First-principles data

crystal; space group; system; theory; result; measured
AgC6F5; Cmcm; -; G0W0+BSE; "binding energy of the lowest direct exciton 1.333 eV; energy of the lowest bright exciton 4.098 eV; refractive index at 589 nm with excitons 1.832"; -
CH4N2Se; P4/nmm, tetragonal; under an applied pressure of 2 GPa; G0W0+BSE; "binding energy of the lowest direct exciton 1.706 eV; refractive index at 589 nm with excitons 1.819"; -
CdBH5; C2/c, monoclinic; fixed ZnBH5 cell; HSE06+BSE; "binding energy of the lowest direct exciton 0.582 eV; refractive index at 589 nm with excitons 2.138"; -
TlInCl6 (thallium indium chloride); C2, monoclinic; -3.6% biaxial (001) strain at constant perpendicular cell length; HSE06+BSE; "binding energy of the lowest direct exciton 1.254 eV; energy of the lowest bright exciton 2.861 eV; refractive index at 589 nm with excitons 2.076"; -
post-aragonite CaCO3; Pmmn; -; HSE06+BSE; "binding energy of the lowest direct exciton 1.801 eV; energy of the lowest bright exciton 5.719 eV; refractive index at 589 nm with excitons 1.834"; CaCO3 (calcite): refractive index 1.658 (at 589 nm, one index of a birefringent crystal)
Cs2ScAgCl6 (cesium scandium silver chloride); Fm-3m, cubic; -; HSE06+BSE; "binding energy of the lowest direct exciton 1.300 eV; energy of the lowest bright exciton 3.913 eV; refractive index at 589 nm with excitons 1.897"; -
beta-magnesium pyrovanadate; -; -; HSE06+BSE; "binding energy of the lowest direct exciton 1.895 eV; energy of the lowest bright exciton 2.919 eV"; -
Ruddlesden–Popper K3Cd2F7; I4/mmm; -; G0W0+BSE; "binding energy of the lowest direct exciton 1.420 eV; energy of the lowest bright exciton 6.992 eV; onset of strong absorption (10 per μm) 6.876 eV; reflectance at 589 nm 3.519 %; refractive index at 589 nm 1.462; refractive index at 193 nm 1.735"; -